DFT results

## an O vacancy with added H near the interface of amorphous Al2O3 on bixbyite In2O3(001), 7.3 Å into the bixbyite In2O3 from interface 1
HSE06 results
remark: one site in one model; the passivant doesn't stay bonded at the defect; its depth differs with its charge; this method missed its lab check
transition level above valence band of bixbyite In2O3 (+3/+1): 2.41 eV